Calculated properties

We ran hybrid DFT (HSE06) on a V_O–F complex near the m-HfO2(001)/a-SiO2 interface (5.9 Å into the monoclinic HfO2 from interface 1) (remark: one site in one model; shallow levels aren't counted) and found that its favoured charge state with the Fermi level at the valence band edge of monoclinic HfO2 is 1 e and its stable charge state for a Fermi level at the conduction band bottom of monoclinic HfO2 is -1 e.